Calculated properties

Al<sub>2</sub>Ga<sub>3</sub>InSSe<sub>5</sub> (No. 8) | HSE06+D3(BJ) (remark: doubtful: it includes the strain energy of another functional's geometry) | alloy formation enthalpy from the Cm parent compounds InGa<sub>5</sub>Se<sub>5</sub>S and InAl<sub>5</sub>Se<sub>5</sub>S -6.651 meV/atom